Computed values

Task: estimate the the Boltzmann equation for a metal (on r2SCAN's electron-phonon coupling, with PBEsol's spin-orbit correction) result for CuGeAsTe (R3m).
Answer: mean free path of electrons at 300 K in r2SCAN, with any correction for spin-orbit coupling 8.4 nm, phonon-limited resistivity at 300 K in r2SCAN, with any correction for spin-orbit coupling 55.04 μΩ cm, resistivity at 300 K of a square wire 8 nm wide in r2SCAN, with any correction for spin-orbit coupling 94.0 μΩ cm, Drude lifetime of the electrons at 300 K in r2SCAN, with any correction for spin-orbit coupling 15.4 fs, ratio of the highest to the lowest resistivity by direction in r2SCAN, with any correction for spin-orbit coupling 1.49 and phonon-limited resistivity at 300 K along the best direction in r2SCAN, with any correction for spin-orbit coupling 48.97 μΩ cm